Computed values

| Compound | Symmetry | Case | Theory | Remark | Formation energy E_f [eV] |
|---|---|---|---|---|---|
| 12442-type Fe4Ca2KAs4F2 | - | neutral fluorine vacancy, F-rich limit | DFT (r2SCAN) | Another defect let the crystal relax to a form that is 2 meV per atom lower, so the crystal may be unstable, though in a metal so small a gain may come from the sampling of k-points | 5.9 |
| Na4CP2O7·2H2O | P-4, tetragonal | neutral phosphorus vacancy, P-rich limit | r2SCAN+rVV10 | - | 7.0 |
| stannite-type InZn2CuSe4 | - | neutral copper vacancy, Cu-rich limit | DFT (r2SCAN) | - | 0.5 |
| ZnCd3S4 | P-43m, cubic | neutral zinc vacancy, Zn-rich limit | DFT (r2SCAN) | - | 4.7 |
| Al2GaAs3 | Cc, monoclinic | neutral arsenic vacancy, Wyckoff position 4a at (0.37, 0.42, 0.12), As-rich limit | DFT (r2SCAN) | - | 4.2 |
| MnLa4OSe6 | P6_3mc, hexagonal | neutral manganese vacancy, Mn-rich limit | DFT (r2SCAN) | - | 2.4 |
| Ca2RuO4 | Pbca | neutral Ru vacancy, Ru-rich | DFT (r2SCAN) | - | 2.1 |
| ZnPdSc | Cmcm, orthorhombic | neutral palladium vacancy, Pd-rich limit | DFT (r2SCAN) | - | 2.4 |